Simulation summary

Formula  Symmetry  Case  Functional  Remark  IP [eV]  measured
(11-20)-oriented MgCdZnSe3 surface  #156  8.3 Å thick film  HISS  -  6.8  -
Mg2SeI2  -  neutral Se vacancy (VSe) in a sheet, 35-atom host supercell  HSE  -  5.0  -
(100)-oriented FrLiZnPo2 surface  #119  4.6 Å thick film  r²SCAN+D3(BJ)-ATM  -  4.6  -
(11-20)-oriented RbK2I3 surface  #164  12.6 Å thick film  r²SCAN  -  5.5  -
orthorhombic CaZrO3  Pnma  (001) surface, 11.1 Å film  r²SCAN  -  6.1  -
(110)-oriented Pb2Sn2SSe3 surface  #99  11.9 Å thick film  sX-LDA  -  4.4  -
(110)-oriented Cs2Pt2NiSe4 surface  #69  5.7 Å thick film  r²SCAN  -  3.7  -
(110)-oriented β-zinc molybdate surface  -  7.2 Å thick film  HISS  -  9.7  -
Ga4TeSeS2  -  As substituting for Se (AsSe) in a sheet, 1 out of 4  HSEsol  doubtful  5.9  -
MgCdZn2Te4  P3m1  (11-20) surface, 4.4 Å film  HSE  -  6.2  -
(100)-oriented Li2ZnSiS4 surface  #82  8.3 Å thick film  r²SCAN+D4  -  6.5  -
(100)-oriented InSb2Se surface  #2  8.0 Å thick film  LDA  -  5.1  -
(001)-oriented scheelite-type calcium molybdate surface  #88  8.5 Å thick film  LDA  -  7.7  -
(110)-oriented antifluorite rubidium oxide surface  -  14.2 Å thick film  LDA  -  1.9  -
CdCl2 (cadmium chloride)  -  neutral Cl vacancy (VCl) in a sheet, 36-atom host supercell  GGA-PBEsol  doubtful  5.3  -
CdS (cadmium sulfide)  #160  (11-20)-oriented surface, 6.2 Å thick film  HSE  -  6.6  CdS (P63mc): ionisation energy = 7.21 eV
(100)-oriented Ba4SbTe2Br surface  #139  3.4 Å thick film  HISS  -  3.4  -
NbSeSI2  #2  2D slab, 2 monolayers  r²SCAN+rVV10  -  5.4  -
ordered GaSe0.75S0.25  #12  2D slab, 3 monolayers  r²SCAN-L  doubtful  5.5  -
(100)-oriented Mg2CdZn2Se5 surface  #119  6.2 Å thick film  GGA-PBEsol  -  5.6  -
Sc2Se3 (scandium(III) selenide)  #70  (001)-oriented surface, 5.7 Å thick film  N12  -  4.9  -
(010)-oriented Rb5H3Cl2 surface  #12  8.7 Å thick film  HSE12s  doubtful: the cells may differ in a second way, such as a distortion that only some of them made, so their differences needn't come from the stated change  4.2  -
Sc2O2ClBr  #25  2D slab, 2 monolayers  r²SCAN+D3(BJ)-ATM  doubtful  7.8  -
(110)-oriented Cs2RbFeF6 surface  #225  13.0 Å thick film  EV93  -  4.7  -
(010)-oriented Cd3Hg2S2Te3 surface  #8  6.6 Å thick film  HSE  -  5.9  -
Li3CuCl4  R3m  (11-20) surface, 9.5 Å film  GGA-PBEsol  -  5.1  -
ZnSiO3  Pnc2  (010) surface, 7.2 Å film  HISS  -  8.4  -
(100)-oriented Ag2GeS2Te surface  #44  8.3 Å thick film  SG4  -  5.3  -
Ga2Al3As3Sb2  I-4m2  (100) surface, 6.2 Å film  GAM  -  4.7  -
(110)-oriented Cs2Zn2STe2 surface  #12  4.1 Å thick film  GGA-PBEsol  -  4.2  -
(010)-oriented Rb2HOBr surface  #11  8.8 Å thick film  r²SCAN  -  5.0  -
SnGeBi2Se5  Cm  (010) surface, 5.8 Å film  SCAN+rVV10  -  5.0  -